Calculated properties

crystal	case	method	remark	result
methylated amorphous SiO2 with 2.8 Si-CH3/nm² and 1.4 OH/nm² (model of SiOCH)	HfCl4 adsorbed on a full inhibitor layer of butylphosphonic acid (bound by BuPO3H2 + OH* → PC4H10O3* + H2O; 0.7 per nm²), at a gas pressure of 10 Pa, in a 1.45 nm² simulation cell	transition-state theory on rev-vdW-DF2//r²SCAN+rVV10	not checked against measurements; one patch of a glass that a learned potential made; the slab may have a lower form; with estimated vibrations	log10 of the fractional coverage of physisorbed or chemisorbed intact molecules in equilibrium with the gas at 250 °C, not counting reactions -0.1
a-Si3N4 slab terminated by NH2 (4.3 nm⁻²) and NH (4.3 nm⁻²)	(cyclopentadienyl)tris(dimethylamido)hafnium adsorbed on a full inhibitor layer of butyltrihydroxysilane (bound by Si(nBu)(OH)3 + NH2* → SiC4H11O3* + NH3; 3.4 per nm²), at a gas pressure of 10 Pa, in a 1.16 nm² simulation cell	transition-state theory on rev-vdW-DF2//r²SCAN+rVV10	not checked against measurements; one patch of a glass that a learned potential made; the slab has a lower form; with estimated vibrations	log10 of the fractional coverage of physisorbed or chemisorbed intact molecules in equilibrium with the gas at 250 °C, not counting reactions -10.1
amorphous Al2O3 with 7.2 OH per nm²	Mo(CO)6 adsorbed on a full inhibitor layer of butyltrihydroxysilane (bound by Si(nBu)(OH)3 + OH* → SiC4H11O3* + H2O; 3.6 per nm²), less one molecule per cell,, 1.11 nm² cell, gas at 10 Pa	transition-state theory on r²SCAN+rVV10	not checked against measurements; one patch of a glass that a learned potential made; the reference layer relaxed to a lower form; the slab has a lower form; with estimated vibrations	log10 of the fractional coverage of physisorbed or chemisorbed intact molecules in equilibrium with the gas at 250 °C, not counting reactions -6.4
amorphous HfO2 with 6.7 OH per nm²	bis(ethylcyclopentadienyl)ruthenium adsorbed, 1.19 nm² cell, gas at 10 Pa	transition-state theory on rev-vdW-DF2//r²SCAN+rVV10	not checked against measurements; crowded by its periodic images; one patch of a glass that a learned potential made	log10 of the fractional coverage of physisorbed or chemisorbed intact molecules in equilibrium with the gas at 250 °C, not counting reactions -3.3
bare Mo(110)	MoCl5 adsorbed on a full inhibitor layer of 3-hexyne (bound by hexyne → C6H9* + ½ H2; 3.3 per nm²), 1.54 nm² cell, gas at 10 Pa	transition-state theory on r²SCAN+rVV10	not checked against measurements; each molecule is taken to wait as the bound ion; the adsorbed precursor is ionized, so this holds only at about one per cell; with estimated vibrations	log10 of the fractional coverage of physisorbed or chemisorbed intact molecules in equilibrium with the gas at 400 °C, not counting reactions -1.4
bare W(110) slab	H2O adsorbed on a full inhibitor layer of methoxytrimethylsilane (bound by SiMe3(OMe) → SiC4H11O* + ½ H2; 2.7 per nm²), at a gas pressure of 10 Pa, in a 1.48 nm² simulation cell	transition-state theory on r²SCAN+rVV10	this method missed its lab check on layers' densities and losses; some of the layer's molecules broke further as it was packed	log10 of the fractional coverage of physisorbed or chemisorbed intact molecules in equilibrium with the gas at 250 °C, not counting reactions -7.4
bare TiN(100)	tetrakis(dimethylamido)zirconium adsorbed on a full inhibitor layer of acetylacetone (enol) (bound by Hacac → C5H7O2* + ½ H2; 3.4 per nm²), less one molecule per cell,, 1.78 nm² cell, gas at 10 Pa	transition-state theory on optB88-vdW//r²SCAN+rVV10	not checked against measurements; with estimated vibrations	log10 of the fractional coverage of physisorbed or chemisorbed intact molecules in equilibrium with the gas at 250 °C, not counting reactions -7.3
wz-CoO(0001) with 5.7 bridging OH nm⁻², as a model of the native oxide on cobalt	MoO2Cl2 adsorbed, at a gas pressure of 10 Pa, in a 1.40 nm² simulation cell	transition-state theory on rev-vdW-DF2//r²SCAN+rVV10	not checked against measurements; includes a rearrangement of the surface; this method nearly closes the oxide's gap	log10 of the fractional coverage of physisorbed or chemisorbed intact molecules in equilibrium with the gas at 250 °C, not counting reactions 0.0
bare Pt(111) slab	tetrakis(dimethylamido)hafnium adsorbed on a full inhibitor layer of ethanol (bound by EtOH → C2H5O* + ½ H2; 4.2 per nm²), less one molecule per cell,, at a gas pressure of 10 Pa, in a 1.67 nm² simulation cell	transition-state theory on rev-vdW-DF2//r²SCAN+rVV10	not checked against measurements; with estimated vibrations	log10 of the fractional coverage of physisorbed or chemisorbed intact molecules in equilibrium with the gas at 250 °C, not counting reactions -7.7
bare Cu(111) slab	HfI4 adsorbed on a full inhibitor layer of acetic acid (bound by AcOH → C2H3O2* + ½ H2; 6.7 per nm²), less one molecule per cell,, at a gas pressure of 10 Pa, in a 1.48 nm² simulation cell	transition-state theory on optB88-vdW//r²SCAN+rVV10	not checked against measurements; with estimated vibrations	log10 of the fractional coverage of physisorbed or chemisorbed intact molecules in equilibrium with the gas at 250 °C, not counting reactions -6.8
Si(100)-2×1:H, with a single H on every dimer atom	3-hexyne adsorbed, at a gas pressure of 10 Pa, in a 1.18 nm² simulation cell	transition-state theory on HSE06-D3(BJ)//r²SCAN+rVV10	not checked against measurements	log10 of the fractional coverage of physisorbed or chemisorbed intact molecules in equilibrium with the gas at 250 °C, not counting reactions -8.3
a-Ta2O5 with an OH site density of 4.7 sites/nm²	H2 adsorbed on a full inhibitor layer of (dimethylamino)trimethylsilane (bound by SiMe3(NMe2) + H* → SiC3H9* + C2H7N; 3.9 per nm²), at a gas pressure of 10 Pa, in a 1.27 nm² simulation cell	transition-state theory on optB88-vdW//r²SCAN+rVV10	r2SCAN+rVV10 missed its lab check on layers' densities and losses; one patch of a glass that a learned potential made; the slab has a lower form	log10 of the fractional coverage of physisorbed or chemisorbed intact molecules in equilibrium with the gas at 250 °C, not counting reactions -6.9